Task: estimate the r²SCAN result for RbLiSe (No. 187) (remark: doubtful).
Answer: hole effective mass (harmonic mean over directions) 1.087 m0

Q: What does MGGAC give for HfTi$_2$Ru$_3$Al$_6$ (No. 44) (remark: doubtful)?
A: The hole effective mass (harmonic mean over directions) is 0.561 m0.

Q: What does r2SCAN+SOC give for AgLu$_2$AsSe$_2$ (No. 119)?
A: The hole effective mass (harmonic mean over directions) is 0.969 m0.

Task: estimate the GLLB-SC result for Br2PSbSr4 (#119).
Answer: hole effective mass (harmonic mean over directions) 0.792 m0

Task: estimate the r²SCAN result for MgGePAs (I212121).
Answer: hole effective mass (harmonic mean over directions) 0.259 m0

Q: What does GGA-PBEsol give for rock-salt CsF (+1.6% uniaxial strain along [001])?
A: The hole effective mass (harmonic mean over directions) is 1.799 m0, the energy relative to the unstrained structure is 0.583 meV atom⁻¹ and the σ$_{uniaxial}$ (tensile > 0) is 0.621 GPa.

Q: What does TASK give for Mg$_6$HfO$_8$ (No. 225) (remark: doubtful)?
A: The hole effective mass (harmonic mean over directions) is 2.072 m0.

Q: What does optB88-vdW give for LiAgCdSiSe$_3$Te (No. 1)?
A: The hole effective mass (harmonic mean over directions) is 0.877 m0.

Task: estimate the mBEEF result for Na$_3$CdH$_5$ (No. 140).
Answer: hole effective mass (harmonic mean over directions) 1.141 m0

Task: estimate the r²SCAN result for Ba$_6$BiSb$_2$Br$_3$ (No. 12) (remark: doubtful).
Answer: hole effective mass (harmonic mean over directions) 0.686 m0

Task: estimate the GGA-PBEsol result for K$_4$SeTe (No. 166) (remark: doubtful: two programs disagree under PBEsol).
Answer: hole effective mass (harmonic mean over directions) 3.227 m0

Task: estimate the r2SCAN+D3(BJ) result for BiScSb$_2$S$_6$ (No. 160).
Answer: hole effective mass (harmonic mean over directions) 1.899 m0

Q: What does GGA-PBEsol give for AcLu$_3$O$_6$ (No. 8) (remark: doubtful)?
A: The hole effective mass (harmonic mean over directions) is 1.197 m0.

Q: What does rVV10 give for Al$_2$Te$_2$BrI (No. 8)?
A: The hole effective mass (harmonic mean over directions) is 0.495 m0, the arithmetic mean of the Voigt and Reuss shear moduli is 8.31 GPa, the E$_{VRH}$ is 21.35 GPa and the VRH Poisson's ratio is 0.285.

Task: estimate the r²SCAN result for Pb5S4Se (I4/mmm).
Answer: hole effective mass (harmonic mean over directions) 0.151 m0

Q: What does GGA-PBEsol give for NaAsCO (R-3)?
A: The hole effective mass (harmonic mean over directions) is 3.091 m0, the arithmetic mean of the Voigt and Reuss shear moduli is 8.35 GPa, the E$_{VRH}$ is 22.89 GPa, the single-crystal elastic constant C11 is 33.41 GPa and the single-crystal elastic constant C12 is 19.54 GPa.

Q: What does HSE give for InGa$_2$AlSbAs$_3$ (No. 38)?
A: The hole effective mass (harmonic mean over directions) is 0.114 m0 and the ΔE$_{mix}$ vs. Amm2 InGa$_2$AlSb$_4$ and Amm2 InGa$_2$AlAs$_4$ is 46.40 meV atom⁻¹.

Task: estimate the MS-PBEl result for BeCdZn$_2$Se$_4$ (No. 160).
Answer: hole effective mass (harmonic mean over directions) 0.384 m0

Q: What does TASK give for Li$_2$CdPbO$_4$ (No. 121) (remark: doubtful)?
A: The hole effective mass (harmonic mean over directions) is 3.312 m0.

Task: estimate the vdW-DF3-opt1 result for AgZnGaS$_3$ (No. 8) (remark: doubtful).
Answer: hole effective mass (harmonic mean over directions) 1.069 m0

Task: estimate the GGA-PBEsol result for Mg4HgO5 (I4/m) (remark: doubtful).
Answer: hole effective mass (harmonic mean over directions) 1.834 m0

Task: estimate the r²SCAN result for Na$_2$ZnGeTe$_4$ (No. 82).
Answer: hole effective mass (harmonic mean over directions) 0.434 m0

Q: What does mBEEF give for TiMnIrSn (No. 216)?
A: The hole effective mass (harmonic mean over directions) is 0.388 m0.

Q: What does GGA-PBEsol give for CsScCdCl$_6$ (No. 149) (remark: doubtful)?
A: The hole effective mass (harmonic mean over directions) is 6.234 m0.

Q: What does SCAN+rVV10 give for Li2GeSe3 (Cc)?
A: The hole effective mass (harmonic mean over directions) is 0.593 m0.

Q: What does r²SCAN give for InB$_4$NP$_4$ (No. 160)?
A: The hole effective mass (harmonic mean over directions) is 0.405 m0.

Q: What does DFT-LDA give for LiSc$_2$TaO$_6$ (No. 14) (remark: doubtful)?
A: The hole effective mass (harmonic mean over directions) is 2.292 m0.

Task: estimate the LAK result for BaNb2O6 (Pbam) (remark: doubtful).
Answer: hole effective mass (harmonic mean over directions) 1.930 m0

Q: What does r²SCAN give for CdIn$_2$SnO$_6$ (No. 146)?
A: The hole effective mass (harmonic mean over directions) is 1.956 m0.

Task: estimate the TASK result for GaVO$_4$ (No. 82) (remark: doubtful).
Answer: hole effective mass (harmonic mean over directions) 4.812 m0

Q: What does HSE give for K$_2$Mg$_2$PAs (No. 99) (remark: doubtful)?
A: The hole effective mass (harmonic mean over directions) is 0.686 m0.

Task: estimate the GGA-PBEsol result for Li$_2$HgPbO$_4$ (No. 121) (remark: doubtful: the gap is so narrow that the bands may be inverted).
Answer: hole effective mass (harmonic mean over directions) 2.386 m0